Calculated properties

## Ir3Rh5Sn4 in Pm
r2SCAN meta-GGA results
volume: 15.8 Å^3/atom